First-principles data

* monoclinic Ga2ZnTe2S2 (C2): r²SCAN+rVV10 Vzz at the S nucleus -10.7 ×10²¹ V/m², ηQ(S) 0.39, magnitude of the S quadrupole coupling constant 17.9 MHz, highest NQR transition frequency for S 9.20 MHz
* orthorhombic AlAuPd (Cmcm): r2SCAN Vzz at the Pd nucleus -2.06 ×10²¹ V/m², ηQ(Pd) 0.14, magnitude of the Pd quadrupole coupling constant 32.9 MHz, highest NQR transition frequency for Pd 9.84 MHz, Vzz at the Al nucleus 0.51 ×10²¹ V/m², ηQ(Al) 0.24
* orthorhombic SnBa2TeSe5 (Cmc21): r²SCAN+rVV10 Vzz at the Sn nucleus -7.25 ×10²¹ V/m², ηQ(Sn) 0.91, Vzz at the Te nucleus -65.5 ×10²¹ V/m², ηQ(Te) 0.09
* rhombohedral Ti3NbV2P6O24 (R3): r²SCAN+U Vzz at the Nb nucleus -2.39 ×10²¹ V/m², ηQ(Nb) 0.01, magnitude of the Nb quadrupole coupling constant 18.5 MHz, highest NQR transition frequency for Nb 3.08 MHz